gaseous Co(NMe2)2, name: bis(dimethylamido)cobalt | ωB97M-V//ωB97X-D3(BJ) (remark: not checked against measurements; not a one-electron transition, so may not be a spectrum's first strong band) | vertical electron affinity: 1.02 eV | anion vertical detachment energy: 1.18 eV
gaseous ZnBrI, name: bromoiodozinc | PBE0-D3(BJ)//ωB97X-D3(BJ) (remark: not checked against measurements; probably a little low, as the bonds to iodine come out too short) | vertical electron affinity: 0.47 eV | anion vertical detachment energy: 2.35 eV
gaseous TiBr, name: titanium monobromide | r²SCAN-D4//ωB97X-D3(BJ) (remark: not checked against measurements) | vertical electron affinity: 0.91 eV | adiabatic electron affinity (AEA): 0.93 eV | anion vertical detachment energy: 1.01 eV
gaseous InCl2I, name: dichloroiodoindium | B2GP-PLYP-D3(BJ)//ωB97X-D3(BJ) (remark: not checked against measurements; probably a little low, as the bonds to iodine come out too short) | vertical electron affinity: 1.19 eV | anion vertical detachment energy: 3.29 eV
gaseous AlHI2, name: hydridodiiodoaluminium | B2GP-PLYP-D3(BJ)//ωB97X-D3(BJ) (remark: not checked against measurements) | vertical electron affinity: 0.26 eV | adiabatic electron affinity (AEA): 1.29 eV | anion vertical detachment energy: 2.22 eV
gaseous Nb(OH)2, name: dihydroxoniobium | CCSD(T)//ωB97X-D3(BJ) (remark: not checked against measurements; spin-contaminated) | vertical electron affinity: 0.45 eV | adiabatic electron affinity (AEA): 0.49 eV | anion vertical detachment energy: 0.48 eV
gaseous SnO, name: tin monoxide | ωB97M-V//ωB97X-D3(BJ) (remark: not checked against measurements) | vertical electron affinity: 0.57 eV | adiabatic electron affinity (AEA): 0.65 eV | anion vertical detachment energy: 0.69 eV
gaseous AgI, name: silver monoiodide | B2GP-PLYP-D3(BJ)//ωB97X-D3(BJ) (remark: not checked against measurements; probably a little low, as the bonds to iodine come out too short) | vertical electron affinity: 1.42 eV | anion vertical detachment energy: 1.60 eV
gaseous CoMe2, name: dimethylcobalt | CCSD(T)//ωB97X-D3(BJ) (remark: not checked against measurements; spin-contaminated) | vertical electron affinity: 1.04 eV
gaseous Fe(CO)4, name: tetracarbonyliron | PBE0-D3(BJ)//ωB97X-D3(BJ) (remark: not checked against measurements; the double hybrid and the other functionals disagree; a ground state's spin is unsure) | vertical electron affinity: 1.53 eV
gaseous CF2ClI, name: chlorodifluoroiodomethane | CCSD(T)//ωB97X-D3(BJ) (remark: not checked against measurements) | vertical electron affinity: 0.18 eV | adiabatic electron affinity (AEA): 1.36 eV | anion vertical detachment energy: 2.54 eV
gaseous C6F12O, name: perfluoro(2-methyl-3-pentanone) | ωB97M-V//ωB97X-D3(BJ) (remark: not checked against measurements) | vertical electron affinity: 0.95 eV | anion vertical detachment energy: 2.37 eV
gaseous VI4, name: vanadium tetraiodide | ωB97M-V//ωB97X-D3(BJ) (remark: not checked against measurements; unsure, as CCSD(T) disagrees; probably a little low, as the bonds to iodine come out too short) | vertical electron affinity: 4.04 eV | anion vertical detachment energy: 4.62 eV
gaseous VO2F, name: fluorodioxovanadium | PBE0-D3(BJ)//ωB97X-D3(BJ) (remark: not checked against measurements) | vertical electron affinity: 2.56 eV | adiabatic electron affinity (AEA): 2.88 eV
gaseous Ru(CO)(NH3), name: ammine(carbonyl)ruthenium | B2GP-PLYP-D3(BJ)//ωB97X-D3(BJ) (remark: not checked against measurements; spin-contaminated; an electronic state is unsure) | vertical electron affinity: 0.51 eV | adiabatic electron affinity (AEA): 0.63 eV | anion vertical detachment energy: 0.63 eV
gaseous IrHF, name: fluorohydridoiridium | ωB97M-V//ωB97X-D3(BJ) (remark: not checked against measurements; a ground state's spin is unsure; not a one-electron transition, so may not be a spectrum's first strong band) | vertical electron affinity: 1.49 eV
gaseous BH(PH3), name: hydrido(phosphine)boron | CCSD(T)//ωB97X-D3(BJ) (remark: not checked against measurements; spin-contaminated) | vertical electron affinity: 0.07 eV
gaseous SnI3, name: tin triiodide | B2GP-PLYP-D3(BJ)//ωB97X-D3(BJ) (remark: not checked against measurements; probably a little low, as the bonds to iodine come out too short) | vertical electron affinity: 3.13 eV | anion vertical detachment energy: 4.02 eV
gaseous CuH(dmap), name: (1-dimethylamino-2-propoxo)hydridocopper | B2GP-PLYP-D3(BJ)//ωB97X-D3(BJ) (remark: not checked against measurements; the double hybrid and the other functionals disagree) | vertical electron affinity: 1.84 eV | anion vertical detachment energy: 2.96 eV
gaseous TaI5, name: tantalum pentaiodide | ωB97M-V//ωB97X-D3(BJ) (remark: not checked against measurements; probably a little low, as the bonds to iodine come out too short) | vertical electron affinity: 3.08 eV
gaseous IrO2H2, name: dihydridodioxoiridium | ωB97M-V//ωB97X-D3(BJ) (remark: not checked against measurements; spin-contaminated) | vertical electron affinity: 1.60 eV
gaseous W(OH)3, name: trihydroxotungsten | B2GP-PLYP-D3(BJ)//ωB97X-D3(BJ) (remark: not checked against measurements; a ground state's spin is unsure; spin-contaminated) | vertical electron affinity: 0.64 eV | adiabatic electron affinity (AEA): 0.82 eV
gaseous YI2(OH), name: hydroxodiiodoyttrium | r²SCAN-D4//ωB97X-D3(BJ) (remark: not checked against measurements; probably a little low, as the bonds to iodine come out too short) | vertical electron affinity: 1.22 eV | anion vertical detachment energy: 1.42 eV
gaseous Ni(CO), name: carbonylnickel | r²SCAN-D4//ωB97X-D3(BJ) (remark: not checked against measurements) | vertical electron affinity: 0.79 eV | adiabatic electron affinity (AEA): 0.85 eV | anion vertical detachment energy: 0.83 eV
gaseous Cu(OH)(Me-amd), name: (N,N'-dimethylacetamidinato)(hydroxo)copper | B2GP-PLYP-D3(BJ)//ωB97X-D3(BJ) (remark: not checked against measurements; the double hybrid and the other functionals disagree) | vertical electron affinity: 1.61 eV | AEA (anion rearranges): 2.78 eV
gaseous IrO2I, name: iododioxoiridium | CCSD(T)//ωB97X-D3(BJ) (remark: not checked against measurements; probably a little low, as the bonds to iodine come out too short) | vertical electron affinity: 1.89 eV | anion vertical detachment energy: 2.84 eV
gaseous CuBr, name: copper monobromide | PBE0-D3(BJ)//ωB97X-D3(BJ) (remark: not checked against measurements) | vertical electron affinity: 1.37 eV | adiabatic electron affinity (AEA): 1.42 eV | anion vertical detachment energy: 1.55 eV
gaseous NiCp(OH), name: (cyclopentadienyl)(hydroxo)nickel | r²SCAN-D4//ωB97X-D3(BJ) (remark: not checked against measurements; the double hybrid and the other functionals disagree) | vertical electron affinity: 0.60 eV | adiabatic electron affinity (AEA): 0.91 eV | anion vertical detachment energy: 1.53 eV
gaseous MoMe5, name: pentamethylmolybdenum | B2GP-PLYP-D3(BJ)//ωB97X-D3(BJ) (remark: not checked against measurements; spin-contaminated) | vertical electron affinity: 0.12 eV
gaseous MnOF2, name: difluorooxomanganese | PBE0-D3(BJ)//ωB97X-D3(BJ) (remark: not checked against measurements; the double hybrid and the other functionals disagree) | vertical electron affinity: 2.04 eV
gaseous LaF3, name: lanthanum trifluoride | r²SCAN-D4//ωB97X-D3(BJ) (remark: not checked against measurements) | vertical electron affinity: 0.78 eV | adiabatic electron affinity (AEA): 0.83 eV | anion vertical detachment energy: 1.01 eV
gaseous Fe(O2CH)2, name: bis(formato)iron | B2GP-PLYP-D3(BJ)//ωB97X-D3(BJ) (remark: not checked against measurements; the double hybrid and the other functionals disagree; spin-contaminated; an electronic state is unsure) | vertical electron affinity: -0.20 eV